Within HSE06-D3(BJ)//r2SCAN+rVV10, the reaction N-H* + Ru(tmm)(CO)3 → N-Ru(CO)3(tmm·H)* (Ru(tmm)(CO)3 = tricarbonyl(trimethylenemethane)ruthenium) on monoclinic HfO<sub>2</sub>(001) after amination to coverages of 3.8 nm⁻² bridging NH<sub>2</sub> and 3.8 nm⁻² bridging OH (surface cell area 1.06 nm²) (remark: r2SCAN+rVV10 missed its lab check on barriers; the slab has a lower form) is found to have an E<sub>TS</sub> − E(separated reactants) of 0.90 eV.
Imidazole adsorbed on clean ruthenium (0001) surface (surface cell area 1.01 nm²) was studied in r2SCAN+rVV10, where its closest C···Ru contact, C of the molecule to Ru of the surface equals 2.16 angstrom, its closest N···Ru contact, N of the molecule to Ru of the surface equals 2.14 angstrom, its maximum adsorption-induced N–C bond stretching in the molecule equals 6 % and its Bader net charge of the adsorbate equals -0.42 e.
Within transition-state theory on optB88-vdW//r2SCAN+rVV10, MoO2Cl2 adsorbed on a full inhibitor layer of 2,2,6,6-tetramethyl-3,5-heptanedione (enol) (bound by Hthd → C11H19O2* + ½ H2; 1.7 per nm²), less one molecule per cell, on clean TiN(100) (surface cell area 1.78 nm²) (remark: not checked against measurements; its electronic state is in doubt; with estimated vibrations) is found to have an Arrhenius desorption activation energy of the intact molecule at 400 °C of 4.26 eV, a lg(k<sub>des</sub>/s⁻¹), molecular desorption, T = 250 °C of -22.0, a lg(k<sub>des</sub>/s⁻¹), molecular desorption, T = 400 °C of -12.8 and a lg(k<sub>des</sub>/s⁻¹), molecular desorption, T = 550 °C of -7.0.
Dicarbonyl(cyclopentadienyl)(ethyl)ruthenium adsorbed on a full inhibitor layer of aniline (bound by aniline → C6H6N* + ½ H2; 5.4 per nm²) on clean copper (111) surface (surface cell area 1.48 nm²) was studied in optB88-vdW//r2SCAN+rVV10 (remark: not checked against measurements), where its adsorption energy of the intact molecule, negative when bound equals -0.63 eV.
Within transition-state theory on HSE06-D3(BJ)//r2SCAN+rVV10, (cyclopentadienyl)tris(dimethylamido)hafnium adsorbed on a full inhibitor layer of octylphosphonic acid (bound by OctPO3H2 + OH* → PC8H18O3* + H2O; 4.1 per nm²), less one molecule per cell, on non-crystalline SiO<sub>2</sub> with 4.1 surface OH groups per square nanometer (supercell area 1.45 nm², p<sub>gas</sub> = 10 Pa) (remark: not checked against measurements; one patch of a glass that a learned potential made; the reference layer relaxed to a lower form; the slab has a lower form; with estimated vibrations) is found to have a base-10 logarithm of the equilibrium fractional coverage of the intact adsorbate at 250 °C, without reactions of -8.4.
HfCl4 adsorbed on a full inhibitor layer of pinacolborane (bound by HBpin → BC6H12O2* + ½ H2; 2.7 per nm²) on clean tungsten (110) surface (supercell area 1.48 nm², p<sub>gas</sub> = 10 Pa) was studied in transition-state theory on r2SCAN+rVV10 (remark: not checked against measurements; it binds more strongly between the inhibitors; rates may be too high at low temperature; with estimated vibrations), where its base-10 logarithm of the equilibrium fractional coverage of the intact adsorbate at 250 °C, without reactions equals -9.3.